First-principles data

formula; symmetry; case; theory; lattice constant a [Å]; lattice constant c [Å]; mean distance from the doped site to its 12 nearest neighbours [Å]; change in volume per atom [%]
Co3Si; No. 194; Ag at the Si position (Ag_Si), 1 of 6 replaced; r²SCAN; 4.982; 4.070; 2.542; 7.998